Computed values

K3ZrS3 (C2/m) / r2SCAN+rVV10 / mean Bader charge (K): 0.81 e / mean Bader charge (Zr): 1.72 e / mean Bader charge (S): -1.38 e
LiNpClF4 (C2/m) / r2SCAN meta-GGA / formation energy: -3.44 eV per atom
Co3(BO3)(PO4) (Cm) / r2SCAN+U / distance to the next valence band of its spin: 0.00 eV
Ba2VN3 (Cmcm) / r2SCAN + spin-orbit coupling / valence spin splitting: 0.00 meV / valence spin splitting coefficient α: 0.00 eV Å / conduction spin splitting: 0.00 meV / conduction spin splitting coefficient α: 0.00 eV Å
Mg4Cu3Au (P4/mmm) / r2SCAN meta-GGA / mean Bader charge (Mg): 1.57 e / mean Bader charge (Cu): -1.37 e / mean Bader charge (Au): -2.18 e
ordered Ta0.5Nb0.5NiB (Amm2) / r2SCAN meta-GGA / mean interband ε2 from 800 to 2500 nm: 35
Li4Mn3SnO8 (C2/m) / r2SCAN+U shifted to the HSE06 gap / computed onset above band gap: 0.23 eV / onset of direct absorption at 10 per μm: 4.49 eV / direct absorption at 589 nm: 0.00 per μm / efficiency of an ideal solar cell 0.5 μm thick by direct absorption: 11.6 %
C13H12N4O7 (P-1) / r2SCAN+rVV10 / electrons per atom (filled shells, N 2p): 2.8 / band centre from the valence band top (filled shells, N 2p): -6.71 eV
CaMg2Au8 (C2/m) / r2SCAN meta-GGA / permittivity at 633 nm (ε1): -17 / permittivity at 633 nm (ε2): 15
pyrite-type RuS2 (Pa-3) / HSE06 hybrid DFT / computed band gap: 1.73 eV; vs measured: band gap = 1.4 eV
Sr12As6N (R-3) / r2SCAN+rVV10 / nearest neighbours (Sr–N): 2.65 Å / nearest neighbours (Sr–As): 3.05 Å
Ba2Pd6GaBi (C2/m) / r2SCAN meta-GGA / unscreened plasma energy of free electrons: 2.61 eV / least unscreened plasma energy over polarisations: 1.91 eV / lowest plasmon: 21.09 eV / sunlight absorbed by an opaque piece: 47 % / daylight through a 10 nm film: 25 % / width of hyperbolic range: 0.00 eV